DFT results

Y₄HfPd₁₅ (P4/mmm); r²SCAN; energy of formation: -0.89 eV per atom
YMnAl₂ (Cmcm); r²SCAN; elastic constant (C44): 65.3 GPa; elastic constant (C55): 93.8 GPa; elastic constant (C66): 47.4 GPa